Simulation summary

compound, space group, system, theory, computed smallest direct gap [eV]
NaCaP, F-43m, "(110) surface, 14.2 Å film", sX-LDA, 1.709